First-principles data

mBJ gives KCuNb$_{2}$O$_{6}$ (space group R32) a theoretical band-gap energy of 0.0 eV.
Experiment gives bulk ZrN (NaCl type, Fm-3m) a band gap of 0 eV (a metal, no gap). GGA-PBE predicts that the B1 zirconium mononitride (001) surface (20.4 Å film) has a theoretical band-gap energy of 0.0 eV.
HSE06@PBE gives Cd$_{2}$SiO$_{4}$ (cadmium orthosilicate) (space group Imma) a theoretical band-gap energy of 2.1 eV.
GGA-PBEsol gives the ordered Si$_{1.5}$Ge$_{0.5}$C (100) surface (space group C2) (14.9 Å film) a theoretical band-gap energy of 0.2 eV.
GGA-PBEsol gives ilmenite TiFeO$_{3}$ (space group R$\bar{3}$) a theoretical band-gap energy of 0.0 eV.
GGA-PBE gives the Sn$_{3}$SSe$_{2}$ (10$\bar{1}$0) surface (space group P$\bar{3}$m1) (3.6 Å film) a theoretical band-gap energy of 0.0 eV.
GGA-PBE gives a (001) film of Pt (about 10 Å thick, with Rh for the outermost Pt) a theoretical band-gap energy of 0.0 eV.
SCAN gives Ba$_{2}$CaPbZr$_{4}$O$_{12}$ (space group I4/mmm) a theoretical band-gap energy of 4.0 eV.